We ran r2SCAN ΔSCF on P_{Se} in 2H-tungsten diselenide (2H polytype, at the measured lattice, charge -1, atom: W with 1 P at 2.44 Å and 5 Se at 2.52 to 2.54 Å, 2.4 Å from the defect) (remark: such values missed their lab check, which had only other elements) and found that its W 4f core-level shift relative to the perfect crystal is -0.59 eV, its W 4f BE shift due to initial-state effects, relative to the perfect lattice is -0.62 eV and its ΔEB(W 4f) due to final-state effects (vs. the pristine host) is 0.03 eV.